When CNZr₃ (space group R32, no. 155) is calculated with MACE-MPA-0 (machine-learned potential), the shear modulus (Hill average) is 94.53 GPa, the Young's modulus (Hill average) is 242.4 GPa, the elastic constant C11 is 313.3 GPa, the elastic constant C12 is 118.4 GPa, the elastic constant C13 is 119.5 GPa and the elastic constant C33 is 330.0 GPa.
When ZnSiO3 (space group C2/m) is calculated with SevenNet-l3i5 (machine-learned potential), the shear modulus (Hill average) is 60.68 GPa, the Young's modulus (Hill average) is 162.7 GPa, the highest zone-centre vibration of the computed cell is 885.0 cm⁻¹, the Poisson's ratio (Hill average) is 0.341, the longitudinal speed of sound in a polycrystal is 7.246 km/s and the transverse speed of sound in a polycrystal is 3.562 km/s.
We ran SevenNet-0+D3(BJ) (machine-learned potential) on CaMgCd₂Cl₈ (calcium magnesium cadmium chloride) (space group P2/m, no. 10) (1/1 SL) and found that its shear modulus (Hill average) is 10.32 GPa and its Young's modulus (Hill average) is 26.60 GPa.
When Ba₂AgAuBi₂ intermetallic (space group P-6m2, no. 187) (1/1 SL) is calculated with PET-OMAD-S (machine-learned potential), the shear modulus (Hill average) is 23.23 GPa, the Young's modulus (Hill average) is 58.08 GPa, the highest zone-centre vibration of the computed cell is 132.1 cm⁻¹, the Poisson's ratio (Hill average) is 0.250, the longitudinal speed of sound in a polycrystal is 2.842 km/s and the transverse speed of sound in a polycrystal is 1.640 km/s.
We ran PET-OMat-S (machine-learned potential) on ordered PdSi₀.₂₅Ge₀.₇₅ (space group Pm, no. 6) and found that its shear modulus (Hill average) is 43.85 GPa, its Young's modulus (Hill average) is 117.9 GPa, its highest zone-centre vibration of the computed cell is 321.2 cm⁻¹, its Poisson's ratio (Hill average) is 0.345, its longitudinal speed of sound in a polycrystal is 4.641 km/s and its transverse speed of sound in a polycrystal is 2.260 km/s.
We ran PBE+D3(BJ) on SiS2-type BeCl₂ and found that its shear modulus (Hill average) is 7.04 GPa, its Young's modulus (Hill average) is 17.52 GPa and its Poisson's ratio (Hill average) is 0.244.
We ran MACE-MPA-0+D3(BJ) (machine-learned potential) on Cd2Zn2Se2TeS (space group P3m1) (1 + 1 superlattice) and found that its shear modulus (Hill average) is 16.61 GPa, its Young's modulus (Hill average) is 44.96 GPa, its elastic constant C11 is 70.87 GPa, its elastic constant C12 is 41.75 GPa, its elastic constant C13 is 34.75 GPa and its elastic constant C33 is 98.99 GPa.
We ran SevenNet-0 (machine-learned potential) on ZrTaMo intermetallic (space group Cmmm, no. 65) (1/1 SL) and found that its shear modulus (Hill average) is 17.30 GPa, its Young's modulus (Hill average) is 49.99 GPa, its Poisson's ratio (Hill average) is 0.445, its longitudinal speed of sound in a polycrystal is 3.999 km/s, its transverse speed of sound in a polycrystal is 1.260 km/s and its elastic Debye temperature is 161.0 K.
We ran MACE-MPA-0 (machine-learned potential) on MgZnCd₂O₄ (magnesium zinc cadmium oxide) (space group Cm, no. 8) (1/1 SL) and found that its shear modulus (Hill average) is 26.56 GPa, its Young's modulus (Hill average) is 73.17 GPa, its highest zone-centre vibration of the computed cell is 508.0 cm⁻¹, its Poisson's ratio (Hill average) is 0.378, its longitudinal speed of sound in a polycrystal is 4.986 km/s and its transverse speed of sound in a polycrystal is 2.211 km/s.
We ran PET-MAD-S 1.6 (machine-learned potential) on ordered Hf₀.₅Zr₀.₅N (space group P-6m2, no. 187) and found that its shear modulus (Hill average) is 172.8 GPa, its Young's modulus (Hill average) is 412.5 GPa, its elastic constant C11 is 463.5 GPa, its elastic constant C12 is 87.60 GPa, its elastic constant C13 is 100.6 GPa and its elastic constant C33 is 516.9 GPa.
We ran PET-OMat-S (machine-learned potential) on MnFeCo2Pt2Ni2 (space group P4mm) (1 + 1 superlattice) and found that its shear modulus (Hill average) is 86.50 GPa, its Young's modulus (Hill average) is 223.2 GPa, its highest zone-centre vibration of the computed cell is 258.2 cm⁻¹, its Poisson's ratio (Hill average) is 0.290, its longitudinal speed of sound in a polycrystal is 4.889 km/s and its transverse speed of sound in a polycrystal is 2.659 km/s.
We ran EAM (force field) on CoNi2Cu (space group P3m1) and found that its shear modulus (Hill average) is 68.13 GPa, its Young's modulus (Hill average) is 177.4 GPa, its elastic constant C11 is 270.1 GPa, its elastic constant C12 is 127.6 GPa, its elastic constant C13 is 73.67 GPa and its elastic constant C33 is 261.5 GPa.
When SnGeS3Se (space group P3m1) (1 + 1 superlattice) is calculated with PET-MAD-S 1.6+D3(BJ) (machine-learned potential), the shear modulus (Hill average) is 19.47 GPa, the Young's modulus (Hill average) is 49.73 GPa, the elastic constant C11 is 119.3 GPa, the elastic constant C12 is 51.23 GPa, the elastic constant C13 is 11.33 GPa and the elastic constant C33 is 32.63 GPa.
When InNaO (indium sodium oxide) (space group P4/mmm, no. 123) is calculated with MACE-MPA-0 (machine-learned potential), the shear modulus (Hill average) is 37.91 GPa, the Young's modulus (Hill average) is 94.33 GPa, the elastic constant C11 is 86.03 GPa, the elastic constant C12 is 39.71 GPa, the elastic constant C13 is 22.75 GPa and the elastic constant C33 is 251.0 GPa.
When CdHgSTe (space group R3m, no. 160) is calculated with Stillinger-Weber (force field), the shear modulus (Hill average) is 21.06 GPa, the Young's modulus (Hill average) is 55.10 GPa, the elastic constant C11 is 71.47 GPa, the elastic constant C12 is 30.68 GPa, the elastic constant C13 is 34.75 GPa and the elastic constant C33 is 91.51 GPa.
When CsRbSn₂Br₆ (cesium rubidium tin bromide) (space group P4/mmm, no. 123) (1/1 SL) is calculated with DFT (LDA), the shear modulus (Hill average) is 9.97 GPa, the Young's modulus (Hill average) is 26.37 GPa, the Poisson's ratio (Hill average) is 0.323, the longitudinal speed of sound in a polycrystal is 2.999 km/s, the transverse speed of sound in a polycrystal is 1.534 km/s and the elastic Debye temperature is 154.0 K.
When Ga4P2SbAs (space group Pm) (2 + 2 superlattice) is calculated with PET-OMAD-S (machine-learned potential), the shear modulus (Hill average) is 37.17 GPa and the Young's modulus (Hill average) is 93.93 GPa.
We ran PET-OMat-S+D3(BJ) (machine-learned potential) on BrPZn₂ (space group P3m1, no. 156) and found that its shear modulus (Hill average) is 12.04 GPa, its Young's modulus (Hill average) is 32.28 GPa, its elastic constant C11 is 93.44 GPa, its elastic constant C12 is 44.24 GPa, its elastic constant C13 is 8.39 GPa and its elastic constant C33 is 39.61 GPa.
When PdFeCoNi intermetallic (space group Pmmm, no. 47) is calculated with EAM (force field), the shear modulus (Hill average) is 52.63 GPa, the Young's modulus (Hill average) is 141.9 GPa and the highest zone-centre vibration of the computed cell is 268.5 cm⁻¹.
We ran PET-OMat-S (machine-learned potential) on RuRhCoNi intermetallic (space group Pc, no. 7) (2/2 SL) and found that its shear modulus (Hill average) is 105.4 GPa, its Young's modulus (Hill average) is 272.7 GPa, its Poisson's ratio (Hill average) is 0.293, its longitudinal speed of sound in a polycrystal is 5.833 km/s, its transverse speed of sound in a polycrystal is 3.154 km/s and its elastic Debye temperature is 450.4 K.
When TiTaRu₂ intermetallic (space group P4/mmm, no. 123) is calculated with MACE-MPA-0 (machine-learned potential), the shear modulus (Hill average) is 58.77 GPa, the Young's modulus (Hill average) is 162.2 GPa, the elastic constant C11 is 324.5 GPa, the elastic constant C12 is 159.6 GPa, the elastic constant C13 is 203.1 GPa and the elastic constant C33 is 249.3 GPa.
When ordered LaBr₁.₅Cl₁.₅ (space group P-6, no. 174) (1/1 SL) is calculated with MACE-MPA-0 (machine-learned potential), the shear modulus (Hill average) is 15.67 GPa, the Young's modulus (Hill average) is 39.69 GPa, the highest zone-centre vibration of the computed cell is 212.9 cm⁻¹, the Poisson's ratio (Hill average) is 0.266, the longitudinal speed of sound in a polycrystal is 3.348 km/s and the transverse speed of sound in a polycrystal is 1.889 km/s.
We ran PET-OMAD-S (machine-learned potential) on Ge₂MoSi₂W (space group P4mm, no. 99) (1/1 SL) and found that its shear modulus (Hill average) is 147.3 GPa and its Young's modulus (Hill average) is 352.2 GPa.
When Al₂LaO₆Sb (space group P4/mmm, no. 123) (1/1 SL) is calculated with PBEsol+D3(BJ), the shear modulus (Hill average) is 136.9 GPa, the Young's modulus (Hill average) is 339.2 GPa, the Poisson's ratio (Hill average) is 0.239, the longitudinal speed of sound in a polycrystal is 7.763 km/s, the transverse speed of sound in a polycrystal is 4.548 km/s and the elastic Debye temperature is 690.0 K.